Simulation summary

Q: What does ωB97M-V/SMD//B3LYP-D4 with no outer waters give for [Ga(C6H4O2)(OH)(H2O)3](aq) (octahedral, singlet, ligand bound by 2 phenolic O; ligand, in any protonation state: catecholate)?
A: The intrinsic atomic orbital (IAO) charge of the Ga atom is 1.29 e, the intrinsic atomic orbital charge on the catecholate ligand is -1.29 e, the mean IAO charge of the aqua ligands is 0.19 e, the hydroxo ligand charge q(OH) from IAO population analysis is -0.57 e and the most positive IAO partial charge among the hydrogen atoms is 0.437 e.

Task: estimate the r2SCAN+rVV10 result for the reaction Si-H* + Ru(C6H6)(chd) → Si-Ru(chd)(C6H6·H)* (Ru(C6H6)(chd) = (benzene)(1,3-cyclohexadiene)ruthenium) on H-capped silicon (100)-(2×1) surface, one H on each atom of the dimers (1.18 nm² supercell) (remark: not checked against measurements).
Answer: ΔE, separated reactants → adsorbed products -0.61 eV

Q: What does r2SCAN give for an O atom (bonded to 2 In and 1 Ga; 2.97 Å from the defect) at an O vacancy (charge 0; the missing O was bonded to 2 Ga and 1 Zn; nearest metals Ga at 1.4 Å, Ga at 1.5 Å, Zn at 2.8 Å, In at 2.9 Å and In at 3.4 Å) in amorphous InGaZnO4 (remark: such values missed their lab check; a learned potential made the glass; includes a lasting rearrangement of the glass)?
A: The ¹⁷O quadrupolar coupling constant C_Q is 5.78 MHz and the quadrupole asymmetry parameter η is 0.36.

Task: estimate the ωB97M-V/SMD//B3LYP-D4 with no outer waters result for [Mo(OH)(H2O)5]²⁺(aq) (octahedral coordination, spin quartet).
Answer: Mo–OH Wiberg bond index 0.71, WBI_min(Mo–OH2) 0.27 and largest Mo–water Wiberg bond order 0.35

Task: estimate the HSE06 result for interstitial H near the interface of SiO2 on Si(001) under 1.5% biaxial tension (site in a-SiO2 at 0.4 Å from interface no. 1, bound to 1 Si in the +1 state and to 1 H in the -1 state) (remark: one site in one model; one charge is only metastable; includes a wider rearrangement of the stack; the defect moves or rebonds away from this site; not converged with the cell's size; its depth differs with its charge; this method missed its lab check; includes rebonding).
Answer: ΔQ between the relaxed geometries of charge states +1 and -1 11.9 amu^½ Å

Q: What does scalar-relativistic r2SCAN give for the Mo–Pt pair (neutral atoms, isolated) (lowest-lying state found, rV(r)/(Z_1Z_2) in atomic units) (remark: not checked against measurements; lacks spin-orbit coupling, which matters here)?
A: The φ(r = 1.8 Å) is 4.59e-05, the φ(r = 2 Å) is -9.38e-05 and the φ(r = 2.2 Å) is -0.000144.

Task: estimate the r2SCAN on r2SCAN+rVV10 geometries result for a Cl atom (bonded to Mo, and to Ru of the surface; one of 2 alike) of intact adsorbed MoCl5 on (2×2)-O_hcp/Ru(0001) at θ_O = 0.25 (adsorbate coverage of 0.99 per nm²) (remark: at best metastable, as a reacted form is lower).
Answer: Bader atomic charge q(Cl) in the electronic ground state -0.50 e, Bader charge of Cl with the core hole (hole charge included) 0.01 e and increase in the adsorbate's Bader electron population with the core hole (an overestimate of the charge transfer) 0.65

Task: estimate the r2SCAN+rVV10 result for CF2 adsorption on GaN(0001) covered by OH on 0.75 and H2O on 0.25 of the top Ga atoms (coverage 0.95 per nm², reacted: CHF2 (with H from the surface, on O)) (remark: not checked against measurements; the slab has an unscreened polarization field; the surface is metastable, as it has a lower form; other products may be lower).
Answer: E_ads for reactive adsorption from the gas phase (negative if exothermic) -3.05 eV

Task: estimate the PBE0-D3(BJ)//ωB97X-D3(BJ) result for gaseous PHCl (name: chlorohydridophosphorus) (remark: not checked against measurements).
Answer: vertical ionization energy 9.33 eV, adiabatic ionization energy (AIE) 9.21 eV, electron affinity at the fixed neutral geometry 1.19 eV, adiabatic electron affinity (AEA) 1.34 eV and vertical detachment energy of the anion 1.46 eV

Q: What does r2SCAN-D4//ωB97X-D3(BJ) give for the gas-phase electron-impact dissociative ionization Mo(CO)(PH3) + e⁻ → PH3⁺ + Mo(CO) + 2e⁻ (remark: not checked against measurements; a ground state's spin is unsure; the neutral has a lower form)?
A: The 0 K thermochemical threshold energy is 10.82 eV.

Task: estimate the HSE06-D3(BJ)//r2SCAN+rVV10 result for the reaction O-H* + SiMe3(NMe2) → O-SiMe3* + HNMe2 (first ligand exchange) on Si0.5Ge0.5(100), with OH on each dimer's Si and H on its Ge, on alternate sides of the row (1.22 nm² cell) (remark: r2SCAN+rVV10 missed its lab check on barriers; one random arrangement of the alloy).
Answer: activation barrier relative to the adsorbed state 0.50 eV, apparent activation energy (TS relative to the separated reactants) -0.37 eV and reverse activation barrier measured from the adsorbed final state 1.07 eV

Q: What does r2SCAN+rVV10 give for single Y atom on freestanding monolayer 1H-MoS2 with a top-and-bottom S pair both substituted by O (remark: not checked against measurements)?
A: The penetration barrier through the sheet from the landing site is 4.16 eV.